Computed values

A C atom (in C5HF6O2; bonded to O and 2 C; one of 2 alike) of reacted hexafluoroacetylacetone (enol) (split into C5HF6O2 (on In and Zn) and H (on O)) on bare a-InGaZnO4 (at a coverage of 0.86/nm²) was studied in r2SCAN+rVV10 (remark: one small patch, and a learned potential made the glass; other products may be lower), where its bond length C-O equals 1.24 Å, its shortest bond length C-C equals 1.42 Å, its longest bond length C-C equals 1.55 Å and its height above the adsorbate-free surface's top heavy atom equals 1.0 Å.
The etch step (*O)2SiF2 + CF4(g) → (*O)SiF3 + *OCF3 (CF4 breaking the Si-O back bond; once the site has reacted with 1 HF) on α-cristobalite SiO2(101) with a surface F concentration of 4.9 × 10¹⁴ atoms/cm² (simulation cell of 1.63 nm²) was studied in transition-state theory on HSE06-D3(BJ)//r2SCAN+rVV10 with a CCSD(T) cluster correction (remark: r2SCAN+rVV10 missed its lab check on barriers), where its log10 of the rate of crossing the barrier in s⁻¹ (from the gas at 1 Torr, per free site, 25 °C) equals -59.4, its log10 of the rate of crossing the barrier in s⁻¹ (from the gas at 1 Torr, per free site, 250 °C) equals -33.2, its log10 of the rate of crossing the barrier in s⁻¹ (from the gas at 1 Torr, per free site, 600 °C) equals -19.1, its log10 of the rate constant of crossing the barrier in s⁻¹ (from the adsorbed state, 25 °C) equals -51.2 and its log10 of the rate constant of crossing the barrier in s⁻¹ (from the adsorbed state, 250 °C) equals -24.3.